DFT results

* MnCoHfSi2 (I-4m2): r2SCAN calculated band gap 0.0 eV
* Nb3P4 (Immm): HSE06 calculated band gap 0.0 eV
* PbO2 (I41/amd): WC calculated band gap 0.0 eV; vs experimental value: PbO2 (β, P42/mnm): optical gap 1.7 eV
* NbSe2 (R3m): HSE06+D3(BJ) calculated band gap 0.0 eV; vs experimental value: NbSe2 (trigonal prismatic polymorph): band gap 0 eV (a metal, no gap)
* Pd5AuGe3 (P63/mcm), at 2.5 GPa: r2SCAN calculated band gap 0.0 eV
* BeCd3S4 (I-42m): CAM-B3LYP calculated band gap 5.4 eV
* CaSbO3 (R-3): LDA calculated band gap 1.7 eV
* PbZn5S4Te2 (R3): GW (G0W0@r²SCAN) calculated band gap 3.0 eV